Computed values

According to transition-state theory on r2SCAN+rVV10, a Si adatom on Ta(110) (remark: this method missed its lab check on barriers) has a rate per path of hopping in the easiest direction (25 °C) of 0.25 s⁻¹, a rate per path of hopping in the easiest direction (100 °C) of 130 s⁻¹, a rate per path of hopping in the easiest direction (250 °C) of 150000 s⁻¹ and a rate per path of hopping in the easiest direction (400 °C) of 7.6e+06 s⁻¹.